Computed values

DFT-PBEsol gives RuOS (space group Pmn2$_{1}$) (biaxially strained by -1.6% in the (001) plane) a strain energy E$_{s}$ of 8.098 meV atom⁻¹ and an avg. in-plane stress (+ = tension) of -6.711 GPa.

DFT-PBEsol predicts that calcium selenogallate (space group I$\bar{4}$) has a polycrystalline shear modulus in the Voigt-Reuss-Hill approximation of 15.30 GPa, an E$_{Hill}$ of 38.93 GPa, a C$_{11}$ of 70.67 GPa, a C$_{12}$ of 18.48 GPa and a C$_{13}$ of 21.20 GPa.

PBE+D3(BJ) gives magnesium sulfide (space group P3m1) a relative permittivity ε$_{r}$ (electronic contribution, averaged over directions) of 4.021, a static refractive index n(0) averaged over directions of 2.005 and a signed birefringence (n$_{ε}$ − n$_{ω}$) of 0.006. In experiments on MgS (Fm-3m), the refractive index is 2.268 (at 589 nm, 298 K). In experiments on MgS (rock-salt, Fm-3m), the electronic permittivity is 5.11.

DFT-PBEsol gives AgAuI$_{2}$ (space group R3m) (remark: doubtful: the gap is so narrow that the bands may be crossed or inverted) a calculated E$_{g}$ (direct) of 0.131 eV.